DFT results

* gas-phase dissociation TaEtCl → TaEt + Cl: PBE0-D3(BJ)//ωB97X-D3(BJ) (remark: not checked against measurements; a ground state's spin is unsure) bond dissociation energy at 0 K 5.24 eV
* cubic titanium(III) nitride (space group Fm3̄m, no. 225), Cu diffusion by exchange with a vacancy, substituting for Ti, as a complex with a vacant Ti site: RPBE on r2SCAN geometries (remark: not checked against measurements) binding energy of the solute–vacancy pair (positive values mean binding) 0.00 eV
* amorphous In-Ga-Zn oxide (In:Ga:Zn = 1:3:2), O atom (neighbours Ga at 1.86 Å (which has 4 O), Ga at 2.14 Å (5 O), In at 2.25 Å (4 O), In at 2.52 Å (4 O); 2.91 Å from the defect) at an O vacancy (charge +1; the missing O was bonded to 2 In, 1 Ga and 1 Zn; nearest metals In at 2.0 Å, In at 2.0 Å, Ga at 2.2 Å, Zn at 2.5 Å and Zn at 3.6 Å): r2SCAN (remark: not checked against measurements; a learned potential made the glass; this form is never the stable one in HSE06) oxygen-17 isotropic hyperfine coupling (HFC) -153 MHz, principal ¹⁷O HFCC (smallest in magnitude) -140 MHz, ¹⁷O hyperfine principal value (intermediate in magnitude) -141 MHz, principal value of A(¹⁷O) with the largest magnitude -178 MHz
* low-density non-crystalline InGaZnO₄ (mass density 5.53 g/cm³), Ga atom (bonded to 4 O; 3.86 Å from the defect) at an O vacancy (charge +2; the missing O was bonded to 1 In, 1 Ga and 1 Zn; nearest metals Ga at 1.8 Å, Zn at 1.8 Å, In at 2.2 Å, Zn at 2.8 Å and Zn at 3.3 Å): r2SCAN (remark: not checked against measurements; a learned potential made the glass; without the cell's charged background, about 0.2 eV higher per unit of positive charge; with the core hole its sign may differ) Ga 1s BE shift (initial state only) vs. mean Ga BE of the defect-free film 0.07 eV, Ga 1s binding energy shift in the initial-state approximation, relative to the same atom without the defect 0.07 eV
* amorphous oxide with a metal composition of In:Ga:Zn = 3:1:1, O atom (neighbours Zn at 1.98 Å (which has 4 O), In at 2.11 Å (5 O), In at 2.18 Å (6 O), Zn at 2.29 Å (5 O); 2.94 Å from the defect) at an O vacancy (charge +1; the missing O was bonded to 3 In; nearest metals In at 2.0 Å, In at 2.1 Å, In at 2.3 Å, In at 3.3 Å and Ga at 3.6 Å): r2SCAN (remark: a learned potential made the glass; it may ionize in a larger cell; this form is never the stable one in HSE06) spin-up minus spin-down s-electron count in the atomic PAW sphere 0.007 electrons, atomic p spin population (PAW sphere) 0.038 electrons
* gas-phase protolysis Ir(MeCp)(cod) + CH3OH → Ir(CH3O)(cod) + MeCpH, MeCpH: 1-methylcyclopentadiene, cod: 1,5-cyclooctadiene: r2SCAN-D4//ωB97X-D3(BJ) (remark: the same calculation in ωB97M-V missed its lab check on activation energies; the saddle lies below the separated products; part of the path wasn't followed, so the barrier may be higher) enthalpic barrier at 298 K from infinitely separated reactants along the singlet reaction path 70.9 kJ/mol
* an isolated pair of neutral Si and Au atoms, lowest electronic state found, spin-unrestricted: scalar-relativistic r2SCAN S² expectation value at an internuclear distance of 1.2 Å 0.76, S² expectation value at an internuclear distance of 1.3 Å 0.76, S² expectation value at an internuclear distance of 1.4 Å 0.76, S² expectation value at an internuclear distance of 1.5 Å 0.76, S² expectation value at an internuclear distance of 1.6 Å 0.76, S² expectation value at an internuclear distance of 1.8 Å 0.76
* W solute at the (101̄3)[12̄10] STGB in hcp Ru, solute coverage of 1.5 nm⁻²: PBEsol (remark: the same calculation in r2SCAN missed its lab check) solute segregation energy from its most stable site in bulk Ru to the most favourable segregation site (negative for exothermic segregation) -0.31 eV